Calculated properties

lutetium iridium germanide (Lu2Ir2Ge) in Immm; r2SCAN+rVV10; current spin polarization P (majority minus minority): 0.0 %; v_F (rms): 5.29 10⁵ m/s; minimum plasma energy ħω_p over all directions: 3.44 eV; product of bulk resistivity and electron mean free path: 13.6 10⁻¹⁶ Ω m²; minimum ρλ over the transport axes: 8.6 10⁻¹⁶ Ω m²; ρλ along the worst axis: 24.1 10⁻¹⁶ Ω m²
neodymium zirconium antimonide (Nd3ZrSb5) in P63/mcm; r2SCAN+rVV10; current spin polarization P (majority minus minority): 0.0 %; v_F (rms): 5.21 10⁵ m/s; minimum plasma energy ħω_p over all directions: 2.03 eV; product of bulk resistivity and electron mean free path: 29.1 10⁻¹⁶ Ω m²; minimum ρλ over the transport axes: 15.4 10⁻¹⁶ Ω m²; ρλ along the worst axis: 52.7 10⁻¹⁶ Ω m²